{"compound": "orthorhombic Mg2ZrTiO6", "space_group": "No. 25", "method": "LDA", "remark": "doubtful", "hole mass (harmonic mean over directions) [m_e]": 1.369}